DFT results

monoclinic Cd₄ZnS₃Se₂ (Cm), P_S defect (site 1 of 3), 1 of 9 replaced by r2SCAN meta-GGA (remark: doubtful: the moment doesn't fit the electron count, so bands are partly filled on this k-mesh) => net magnetic moment of the simulation cell (spin only) 0.548 μB, largest atomic spin magnetic moment 0.079 μB
monoclinic Cd₆TeS₃Se₂ (Cm), neutral V_Cd defect (site 6 of 6), 36-atom host supercell by r²SCAN+D3(BJ)-ATM (remark: doubtful) => net magnetic moment of the simulation cell (spin only) 0.468 μB, largest atomic spin magnetic moment 0.102 μB
monoclinic SnGe₂SiO₈ (C2), Ga_Ge defect, 1 of 4 replaced by DFT (PBEsol) => net magnetic moment of the simulation cell (spin only) 1 μB, largest atomic spin magnetic moment 0.356 μB
trigonal Mg₆S₄SeTe (P3m1), P_S defect (site 2 of 4), 1 of 16 replaced by DFT (PBEsol) (remark: doubtful: the moment doesn't fit the electron count, so bands are partly filled on this k-mesh) => net magnetic moment of the simulation cell (spin only) 0.556 μB, largest atomic spin magnetic moment 0.073 μB
monoclinic Hf₂TiVO₈ (Pm), neutral Vac_Hf defect (site 2 of 2), 24-atom host supercell by DFT (PBE) (remark: doubtful) => net magnetic moment of the simulation cell (spin only) 1.997 μB
SnSiO4 (Cmmm), N substituting for O (4-fold site), under +3% of biaxial strain in the (010) plane ({110} on the underlying tetragonal axes), 12.5% N by PBE+D3 => net magnetic moment of the simulation cell (spin only) 1 μB, largest atomic spin magnetic moment 0.652 μB
cubic In₄AsP₃ (P4̄3m), neutral V_P defect, 32-atom host supercell by DFT-LDA (remark: doubtful) => net magnetic moment of the simulation cell (spin only) 0.000 μB, largest atomic spin magnetic moment 0.000 μB
orthorhombic HfO₂ (Pca2₁), La_Hf defect, 1 of 8 replaced by DFT (PBEsol) => net magnetic moment of the simulation cell (spin only) 0.999 μB, largest atomic spin magnetic moment 0.211 μB
normal spinel MnGa₂O₄, neutral V_Ga defect, 28-atom host supercell by DFT (PBE) (remark: doubtful) => net magnetic moment of the simulation cell (spin only) 0.002 μB, largest atomic spin magnetic moment 3.819 μB
InGaP2 (R3m), Ge substituting for P (next to 1 Ga and 3 In), 25% Ge by BLYP (remark: doubtful) => net magnetic moment of the simulation cell (spin only) 0.166 μB, largest atomic spin magnetic moment 0.062 μB
rhombohedral CrFeO₃ (R3̄), Pt_Cr defect, 1 of 8 replaced by r2SCAN meta-GGA => net magnetic moment of the simulation cell (spin only) 18 μB, largest atomic spin magnetic moment 3.957 μB
hexagonal Ge₃Si₃N₈ (P6̄), Ga_Ge defect, 1 of 6 replaced by LAK (remark: doubtful: the moment doesn't fit the electron count, so bands are partly filled on this k-mesh) => net magnetic moment of the simulation cell (spin only) 0.776 μB, largest atomic spin magnetic moment 0.269 μB